First-principles data

Ti on the Sc site at the coincidence interface between Al3Sc(111) and N-terminated TaN(0001) in the WC structure, Γ = 1/0.87 atoms/nm², 1:4 interface supercell, twisted by 0°, TaN lattice strained -1.6% and -1.6% by r2SCAN (remark: not checked against measurements; an idealized interface, with no sites tried inside the TaN; the conductor would break within itself first; the fracture surfaces are metastable) => free-surface segregation energy from a substitutional site in bulk Al3Sc (negative if bound) (solute on the Al3Sc fracture surface) -0.25 eV